DFT results

ordered Ba1.5Ca0.5PaN3 in C2/m, No. 12 by r²SCAN shifted to the HSE06 gap → long-wavelength refractive index 2.64, optical dielectric constant 6.97, real refractive index (589 nm) 2.98, static electronic birefringence 0.045, birefringence at 589 nm 0.067, threshold energy for direct absorption of 1 per micrometer 1.47 eV
Ac3Mg2TaO9 in P-3m1, No. 164 by r²SCAN shifted to the HSE06 gap → long-wavelength refractive index 2.05, optical dielectric constant 4.21, real refractive index (589 nm) 2.09, static electronic birefringence 0.022, birefringence at 589 nm 0.023, Abbe coefficient 40
Ru2O3F3 in R-3, No. 148 by r²SCAN shifted to the HSE06 gap → long-wavelength refractive index 3.48, optical dielectric constant 12.1, real refractive index (589 nm) 3.99, static electronic birefringence 1.021, birefringence at 589 nm 1.257, threshold energy for direct absorption of 1 per micrometer 1.35 eV
C5H11Cl2N3 in P21, No. 4 by r²SCAN+rVV10 shifted to the HSE06 gap → long-wavelength refractive index 1.67, optical dielectric constant 2.78, real refractive index (589 nm) 1.69, static electronic birefringence 0.104, birefringence at 589 nm 0.111, Abbe coefficient 43
Pb(HF2)2 in Fddd, No. 70 by r²SCAN shifted to the HSE06 gap → long-wavelength refractive index 1.58, optical dielectric constant 2.49, real refractive index (589 nm) 1.59, static electronic birefringence 0.045, birefringence at 589 nm 0.045, Abbe coefficient 48
TaBr2F2 in Immm, No. 71 by r²SCAN+rVV10 shifted to the HSE06 gap → long-wavelength refractive index 2.05, optical dielectric constant 4.20, real refractive index (589 nm) 2.14, static electronic birefringence 0.515, birefringence at 589 nm 0.641, Abbe coefficient 15
NH4FeBr3 in P1, No. 1 by r²SCAN+U+rVV10 shifted to the HSE06 gap → long-wavelength refractive index 1.86, optical dielectric constant 3.45, real refractive index (589 nm) 1.90, static electronic birefringence 0.037, birefringence at 589 nm 0.045, Abbe coefficient 26
K2TlTiCl6 in P-1 by r²SCAN+U+rVV10 shifted to the HSE06 gap → long-wavelength refractive index 1.78, optical dielectric constant 3.17, real refractive index (589 nm) 1.83, static electronic birefringence 0.034, birefringence at 589 nm 0.039, Abbe coefficient 22
SrZnF5 in C2/c, No. 15 by r²SCAN shifted to the HSE06 gap → long-wavelength refractive index 1.88, optical dielectric constant 3.54, static electronic birefringence 0.187, birefringence at 589 nm 2.637, threshold energy for direct absorption of 1 per micrometer 1.57 eV, calculated E_onset − E_g 0.15 eV
Pb2OsF8 in P-1, No. 2 by r²SCAN+rVV10 shifted to the HSE06 gap → long-wavelength refractive index 1.80, optical dielectric constant 3.24, real refractive index (589 nm) 1.84, static electronic birefringence 0.033, birefringence at 589 nm 0.041, threshold energy for direct absorption of 1 per micrometer 2.43 eV
Cs2RbHg2Br7 in I4/mmm, No. 139 by r²SCAN+rVV10 shifted to the HSE06 gap → long-wavelength refractive index 2.04, optical dielectric constant 4.16, real refractive index (589 nm) 2.24, static electronic birefringence 0.020, birefringence at 589 nm 0.109, threshold energy for direct absorption of 1 per micrometer 1.80 eV
BaCaPa2O7 in I-4m2, No. 119 by r²SCAN shifted to the HSE06 gap → long-wavelength refractive index 1.90, optical dielectric constant 3.61, real refractive index (589 nm) 1.93, static electronic birefringence 0.041, birefringence at 589 nm 0.042, Abbe coefficient 38
Ac4NiAl3O12 in I4/mmm, No. 139 by r²SCAN+U shifted to the HSE06 gap → long-wavelength refractive index 2.14, optical dielectric constant 4.60, real refractive index (589 nm) 2.60, static electronic birefringence 0.171, birefringence at 589 nm 0.397, threshold energy for direct absorption of 1 per micrometer 2.09 eV
Cs2BO2(OH) in Pnma, No. 62 by r²SCAN shifted to the HSE06 gap → long-wavelength refractive index 1.62, optical dielectric constant 2.62, real refractive index (589 nm) 1.64, static electronic birefringence 0.037, birefringence at 589 nm 0.039, Abbe coefficient 55
Cs2LiYBr6 (CLYB) in R-3m, No. 166 by r²SCAN+rVV10 shifted to the HSE06 gap → long-wavelength refractive index 1.80, optical dielectric constant 3.22, real refractive index (589 nm) 1.83, static electronic birefringence 0.005, birefringence at 589 nm 0.006, Abbe coefficient 32
LiY(CO3)2 in C2/c, No. 15 by r²SCAN shifted to the HSE06 gap → long-wavelength refractive index 1.71, optical dielectric constant 2.92, real refractive index (589 nm) 1.73, static electronic birefringence 0.157, birefringence at 589 nm 0.163, Abbe coefficient 60
Ag6ClF5 in C2/m by r²SCAN shifted to the HSE06 gap → long-wavelength refractive index 2.01, optical dielectric constant 4.06, real refractive index (589 nm) 2.11, static electronic birefringence 0.012, birefringence at 589 nm 0.029, threshold energy for direct absorption of 1 per micrometer 2.77 eV
Cs4Hg3F10 in I4/mmm, No. 139 by r²SCAN shifted to the HSE06 gap → long-wavelength refractive index 1.64, optical dielectric constant 2.69, real refractive index (589 nm) 1.66, static electronic birefringence 0.002, birefringence at 589 nm 0.001, Abbe coefficient 36
Sr10(PO4)6S in P-3 by r²SCAN shifted to the HSE06 gap → long-wavelength refractive index 1.69, optical dielectric constant 2.87, real refractive index (589 nm) 1.71, static electronic birefringence 0.010, birefringence at 589 nm 0.013, Abbe coefficient 56
CsEuZnO3 in Cmcm by r²SCAN shifted to the HSE06 gap → long-wavelength refractive index 1.79, optical dielectric constant 3.21, real refractive index (589 nm) 1.82, static electronic birefringence 0.127, birefringence at 589 nm 0.148, Abbe coefficient 31
GeSiF6 in Fmmm by r²SCAN+rVV10 shifted to the HSE06 gap → long-wavelength refractive index 1.47, optical dielectric constant 2.17, real refractive index (589 nm) 1.49, static electronic birefringence 0.067, birefringence at 589 nm 0.067, Abbe coefficient 43
Na14Mg2S9 in P-3 by r²SCAN shifted to the HSE06 gap → long-wavelength refractive index 1.82, optical dielectric constant 3.30, real refractive index (589 nm) 1.88, static electronic birefringence 0.006, birefringence at 589 nm 0.007, Abbe coefficient 17
NiV(BO3)2 in P-1 by r²SCAN+U shifted to the HSE06 gap → long-wavelength refractive index 2.11, optical dielectric constant 4.43, real refractive index (589 nm) 2.20, static electronic birefringence 0.105, birefringence at 589 nm 0.112, Abbe coefficient 13
AgTeO2(NO3) in Pbcn, No. 60 by r²SCAN shifted to the HSE06 gap → long-wavelength refractive index 2.00, optical dielectric constant 4.00, real refractive index (589 nm) 2.06, static electronic birefringence 0.033, birefringence at 589 nm 0.033, Abbe coefficient 21
C16H12N4O22Rb2U in P-1, No. 2 by r²SCAN+U shifted to the HSE06 gap → long-wavelength refractive index 1.67, optical dielectric constant 2.79, real refractive index (589 nm) 1.70, static electronic birefringence 0.196, birefringence at 589 nm 0.226, Abbe coefficient 27
C10H8Cl2O3 in Cc, No. 9 by r²SCAN+rVV10 shifted to the HSE06 gap → long-wavelength refractive index 1.81, optical dielectric constant 3.27, real refractive index (589 nm) 1.87, static electronic birefringence 0.463, birefringence at 589 nm 0.557, Abbe coefficient 16
BaSr3Co4O12 in P1 by r²SCAN+U shifted to the HSE06 gap → long-wavelength refractive index 2.33, optical dielectric constant 5.42, real refractive index (589 nm) 2.50, static electronic birefringence 0.312, birefringence at 589 nm 0.380, Abbe coefficient 9.1
C3H4EuN4O3 in P21/c by r²SCAN+rVV10 shifted to the HSE06 gap → long-wavelength refractive index 1.67, optical dielectric constant 2.77, real refractive index (589 nm) 1.70, static electronic birefringence 0.241, birefringence at 589 nm 0.245, Abbe coefficient 21
ordered Cs1.5K0.5ReO4 in C2/m, No. 12 by r²SCAN shifted to the HSE06 gap → long-wavelength refractive index 1.78, optical dielectric constant 3.18, real refractive index (589 nm) 1.85, static electronic birefringence 0.091, birefringence at 589 nm 0.125, threshold energy for direct absorption of 1 per micrometer 2.25 eV
C19H16N2 in P-1 by r²SCAN+rVV10 shifted to the HSE06 gap → long-wavelength refractive index 1.88, optical dielectric constant 3.54, real refractive index (589 nm) 1.97, static electronic birefringence 0.435, birefringence at 589 nm 0.530, Abbe coefficient 13
C2H2AgN3 in P-1 by r²SCAN+rVV10 shifted to the HSE06 gap → long-wavelength refractive index 1.80, optical dielectric constant 3.23, real refractive index (589 nm) 1.83, static electronic birefringence 0.262, birefringence at 589 nm 0.276, Abbe coefficient 36
Sr6Cr2RuO12 in P-1, No. 2 by r²SCAN+U shifted to the HSE06 gap → long-wavelength refractive index 2.75, optical dielectric constant 7.58, real refractive index (589 nm) 2.13, static electronic birefringence 1.012, birefringence at 589 nm 0.611, threshold energy for direct absorption of 1 per micrometer 0.77 eV